Computed values

Calculations on a Zn atom (bonded to 4 O at 1.95 to 2.03 Å) in amorphous form of InGaZnO4 (quenched, defect-free, sample ID 1) with r²SCAN (remark: such values missed their lab check; a learned potential made the glass) yield a ⁶⁷Zn C_Q of 24.0 MHz and an asymmetry parameter of the nuclear quadrupole interaction of 0.48.